Computed values

Formula & System & Theory & Bond length r(Ge–Ge) in the reaction product (shorter of two bonds created) [Å] & d_Ge–Ge in the final state (FS), longer of two bonds formed [Å] \\
\hline
H-terminated Ge(001)-(2×1) except at the reaction site & reaction GeCl2(g) → GeCl2* (addition to dangling bonds; the Ge atom bridges the two sites) at the two atoms of one dimer (bare Ge and bare Ge), 2.56 nm² surface cell & r²SCAN+rVV10 & 2.44 & 2.45 \\
Cl-terminated Si(001)-(2×1) except at the reaction site & reaction GeCl2(g) → GeCl2* (addition to dangling bonds; the Ge atom bridges the two sites) at the two atoms of one dimer (bare Ge and bare Ge), 2.36 nm² surface cell & r²SCAN+rVV10 & 2.46 & 2.46 \\